Task: estimate the HSE06 on r²SCAN geometries result for a Ga atom (neighbours O at 1.91, 1.92, 1.94, 1.96 and 1.98 Å; nearest metal Ga at 2.83 Å; 4.82 Å from the defect) at an O vacancy (charge +1; the missing O was bonded to 2 Ga and 1 Zn; nearest metals Ga at 1.6 Å, Zn at 2.0 Å, Ga at 2.5 Å, Ga at 2.8 Å and Ga at 3.2 Å) in amorphous Ga-Zn mixed oxide with a molar Ga-to-Zn ratio of 5:1 (remark: not checked against measurements; a learned potential made the glass; this method's Ga and In couplings were 30 to 70% too small in two measured radicals; the isotropic part lacks core polarization; this form is never the stable one in HSE06).
Answer: isotropic hyperfine coupling a_iso of gallium-69 51.3 MHz, smallest-magnitude principal value of the ⁶⁹Ga hyperfine tensor 49.7 MHz, intermediate-magnitude ⁶⁹Ga A-tensor principal component 49.7 MHz and largest-magnitude principal value of the ⁶⁹Ga hyperfine tensor 54.6 MHz

Task: estimate the DFT-r2SCAN result for a Ga atom (neighbours O at 1.81, 1.84, 1.84 and 1.87 Å; nearest metal Ga at 3.00 Å; 4.94 Å from the defect) at an O vacancy (charge +1; the missing O was bonded to 2 Ga and 1 Zn; nearest metals Ga at 1.8 Å, Zn at 2.5 Å, Ga at 2.7 Å, Zn at 3.6 Å and Ga at 3.7 Å) in amorphous Ga-Zn oxide (Ga:Zn = 1:1) (remark: not checked against measurements; a learned potential made the glass; this method's Ga and In couplings were 30 to 70% too small in two measured radicals; the isotropic part lacks core polarization; this form is never the stable one in HSE06).
Answer: isotropic hyperfine coupling a_iso of gallium-69 64.9 MHz, smallest-magnitude principal value of the ⁶⁹Ga hyperfine tensor 61.3 MHz, intermediate-magnitude ⁶⁹Ga A-tensor principal component 61.8 MHz and largest-magnitude principal value of the ⁶⁹Ga hyperfine tensor 71.5 MHz

Task: estimate the HSE06 on r²SCAN geometries result for the metal with the most spin at an O vacancy (charge +1) in amorphous InGaZnO4 (remark: not checked against measurements; a learned potential made the glass; this method's Ga and In couplings were 30 to 70% too small in two measured radicals; the isotropic part lacks core polarization; such forms are almost never the stable ones; some sites may ionize in a larger cell; some sites ionize in HSE06).
Answer: isotropic ⁶⁹Ga hyperfine coupling (mean over 25 sites where that is Ga) 1767 MHz, isotropic ⁶⁹Ga hyperfine coupling (lowest of 25 sites where that is Ga) 809 MHz, isotropic ⁶⁹Ga hyperfine coupling (highest of 25 sites where that is Ga) 4657 MHz and scatter (1σ) of the isotropic ⁶⁹Ga hyperfine coupling (over 25 sites where that is Ga) 772 MHz

Q: What does DFT-r2SCAN give for a Ga atom (neighbours O at 1.86, 1.91, 1.92, 1.92 and 2.09 Å; nearest metal Ga at 2.85 Å; 3.89 Å from the defect) at an O vacancy (charge +1; the missing O was bonded to 3 Ga; nearest metals Ga at 1.6 Å, Ga at 2.8 Å, Ga at 2.9 Å, Ga at 3.2 Å and Ga at 3.3 Å) in amorphous-phase Ga₂O₃ (remark: not checked against measurements; a learned potential made the glass; this method's Ga and In couplings were 30 to 70% too small in two measured radicals; the isotropic part lacks core polarization; this form is never the stable one in HSE06)?
A: The isotropic hyperfine coupling a_iso of gallium-69 is 29.8 MHz, the smallest-magnitude principal value of the ⁶⁹Ga hyperfine tensor is 29.1 MHz, the intermediate-magnitude ⁶⁹Ga A-tensor principal component is 29.6 MHz and the largest-magnitude principal value of the ⁶⁹Ga hyperfine tensor is 30.6 MHz.